Simulation summary

According to r²SCAN+rVV10, La<sub>2</sub>SbN(1 0 1) surface [P4/nmm] (Sb-terminated, with La beneath) has a tensile surface stress averaged over directions of 1.0 N/m.
According to r²SCAN, melilite-type Sr<sub>2</sub>ZnGe<sub>2</sub>O<sub>7</sub>(1 0 0) surface (O-terminated, with Sr beneath) has an outer atoms move out from slab middle (O) of -0.28 Å.
According to HSE06, a (1 3 0)-oriented surface of barium indium oxide (Ba<sub>4</sub>In<sub>6</sub>O<sub>13</sub>) [Iba2] (O-terminated, with InO, O and Ba beneath, from the bulk band edges) has an ionization potential of 5.2 eV.
According to r²SCAN with HSE06 band edges, a Li atom occupying a Be lattice site (LiBe) in magnesium beryllium sulfide (MgBe<sub>2</sub>S<sub>3</sub>) [Cc] (site at 0.5 0.24 0.99, multiplicity 4, Wyckoff letter a) (remark: further charges may be stable) has an emission width at 300 K (electron capture at charge 0) of 0.45 eV.